Si$_{2}$GeSn (R3m), +2.4% uniaxial strain along [1-100]; PBEsol; theoretical band gap: 0.00 eV
Pb$_{2}$HfSnO$_{6}$ (P4/mmm), at 5 GPa; GLLB-SC; theoretical smallest direct gap: 4.562 eV
zirconium titanate (Cmmm), -0.8% biaxial strain in the (100) plane; PBE; longest distance from O to its first shell of neighbours: 2.111 Å; strain normal to the (100) plane: 0.372 %
NaAgIn$_{2}$S$_{4}$ (C2/m), at 1 GPa; PBEsol; longest distance from Na to its first shell of neighbours: 2.836 Å; change in volume: -1.579 %
Ta$_{3}$VN$_{4}$O$_{4}$ (Cm), on the lattice of Ta3NbN4O4; rSCAN (remark: doubtful); electron effective mass: 2.15 electron masses
Ge$_{3}$Si$_{3}$N$_{8}$ (R3), -3.6% uniaxial strain along [0001], other dimensions held; PBE+D3 (remark: doubtful); hole mass (harmonic mean over directions): 1.306 m_e
SnSi$_{2}$O$_{6}$ (C2), on the lattice of Si2GeO6; RPBE; theoretical band gap: 3.68 eV
cubic Ba2BiTaO6 (Fm-3m), +1% biaxial strain in the (110) plane, other dimensions held; PET-OMat-S (machine-learned potential); energy relative to the unstrained cell: 2.907 meV/atom; mean in-plane stress, positive in tension: 2.746 GPa
RuCuAl4 (P4/nmm), +2% biaxial strain in the (001) plane; PBEsol; density of states within about 0.4 eV of the Fermi level: 0.423 states/eV per atom
Hf$_{2}$Zr$_{3}$O$_{10}$ (I4/mmm), +3.6% biaxial strain in the (001) plane, other dimensions held; PW91; theoretical band gap: 2.86 eV
ScInN2 (P4/mmm), +2% uniaxial strain along [001]; GW (G0W0@PBE); theoretical smallest direct gap: 1.409 eV
Pb6SSe5 (C2/m), at 4 GPa; PBE; longest distance from S to its first shell of neighbours: 2.968 Å; change in volume: -6.894 %